DFT results

| crystal | symmetry | system | functional | remark | E_vac − E_VBM [eV] |
|---|---|---|---|---|---|
| Ag2CdGeTe2Se2 | C2 | (20-1) surface, ending in Ag over Se, from the bulk band edges | HSE06 hybrid DFT | - | 5.93 |
| MgBeTe2 | I-42d | (101) surface, ending in half a plane of Te over Mg, from the bulk band edges | HSE06 hybrid DFT | - | 5.95 |
| ZnAlON | Pca21 | (010) surface, ending in ZnO over AlN, from the bulk band edges | HSE06 hybrid DFT | - | 6.40 |
| K3Zr(SO4)F5·H2O(011) | No. 14 | terminated by H over K2F2 (out of K2O2F3), F (out of FH), O, a half layer of Zr2H2, F, K, H (out of FH), O2F (out of K2O2F3), FH and O, from the bulk band edges | r2SCAN meta-GGA | - | 6.21 |
| SnGa2MgAs4(001) | No. 121 | terminated by a half layer of Ga over 2 As, from the bulk band edges | HSE06 hybrid DFT | - | 5.22 |
| Cd2OS(010) | No. 8 | terminated by Cd2OS over Cd2OS, from the bulk band edges | HSE06 hybrid DFT | - | 6.38 |
| SnMnBiO6(110) | No. 102 | terminated by O over O, O and Bi2Mn2Sn2O6, from the bulk band edges | r2SCAN meta-GGA | - | 6.26 |
| Ga2Ca3P4(110) | No. 15 | terminated by P over Ga, from the bulk band edges | HSE06 hybrid DFT | - | 4.08 |
| rock-salt sodium bromide(210) | - | terminated by NaBr over NaBr, from the bulk band edges | HSE06 hybrid DFT | - | 7.09 |
| zinc cyanamide(110) | No. 122 | terminated by N over C, from the bulk band edges | r2SCAN meta-GGA | - | 6.90 |
| ScY2N3(10-11) | No. 164 | terminated by a half layer of Sc over N, from the bulk band edges | HSE06 hybrid DFT | - | 3.12 |
| CsNaMoO4·2H2O | P212121 | (010) surface, ending in half a plane of O over H, half a plane of O and MoOH, from the bulk band edges | HSE06 hybrid DFT | - | 7.80 |
| UGd2S5(110) | No. 62 | terminated by S over 2 S, from the bulk band edges | r2SCAN meta-GGA | - | 4.75 |
| Co5V4Sb5(312) | No. 82 | terminated by Co over V4Co3Sb4, from the bulk band edges | r2SCAN meta-GGA | - | 4.79 |
| K2ZrSi3O9·H2O(001) | No. 19 | terminated by H over H, O, a half layer of O, Si, a half layer of O, KO and KO, from the bulk band edges | r2SCAN meta-GGA | - | 8.32 |
| SrMnS2O8(10-14) | No. 148 | terminated by O over O and O, from the bulk band edges | HSE06 hybrid DFT | - | 7.66 |
| HgCu2SiTe2Se2(111) | No. 42 | terminated by a half layer of Hg over Te, from the bulk band edges | HSE06 hybrid DFT | - | 4.91 |
| FeZnF4(110) | No. 65 | terminated by F over Zn, from the bulk band edges | HSE06 hybrid DFT | - | 6.41 |
| Cr2TeO6(001) | No. 136 | terminated by a half layer of TeO2 over CrO2, from the bulk band edges | r2SCAN+U | - | 6.17 |
| Tb3WO6(BO3) | P63 | (10-10) surface, ending in O over O and O, from the bulk band edges | r2SCAN meta-GGA | 4f levels left out | 7.99 |
| Sr2MgMoO6 | I4/m | (100) surface, ending in O over O, from the bulk band edges | HSE06 hybrid DFT | - | 7.15 |
| y-yttrium disilicate(011) | - | terminated by O over O, from the bulk band edges | r2SCAN meta-GGA | - | 8.10 |
| LaGaTeO6 | P-31c | (10-11) surface, ending in half a plane of La over O, from the bulk band edges | HSE06 hybrid DFT | - | 7.46 |
| HfTi2Pd4Sb4 | I-42m | (001) surface, ending in half a plane of Pd over Sb, from the bulk band edges | HSE06 hybrid DFT | - | 4.55 |
| Sn4TiO10(112) | No. 2 | terminated by 5 O over Ti2Sn8O10, from the bulk band edges | r2SCAN meta-GGA | - | 7.80 |
| PtLa2BaO5(101) | No. 127 | terminated by La over 2 O, from the bulk band edges | r2SCAN meta-GGA | - | 3.81 |
| MnZnS2(11-20) | No. 156 | terminated by MnZnS2 over MnZnS2, from the bulk band edges | HSE06 hybrid DFT | - | 6.65 |
| Ba2B2O5 | P21/c | (100) surface, ending in O over Ba and O, from the bulk band edges | r2SCAN meta-GGA | - | 4.45 |
| NiZnP4O12(100) | No. 15 | terminated by O (out of PO) over a half layer of Ni, O, P (out of PO) and O, from the bulk band edges | r2SCAN+U | - | 9.03 |
| Sr3MgPtO6 | R-3c | (01-12) surface, ending in O over Sr, from the bulk band edges | HSE06 hybrid DFT | - | 5.51 |
| zirconium molybdate(0001) | No. 164 | terminated by O over Mo, from the bulk band edges | HSE06 hybrid DFT | - | 9.93 |
| Cu2AlBS4 | I-4 | (101) surface, ending in S over B, S and Al, from the bulk band edges | HSE06 hybrid DFT | - | 6.37 |